Compound  Symmetry  Method  Remark  Mixing enthalpy with respect to Pm-3m Y4Sb3Bi and Pm-3m Y4P3Bi [meV per atom]
Y4Sb2PBi  P4/mmm  LDA (VWN)  doubtful: it includes the strain energy of another functional's geometry  44.93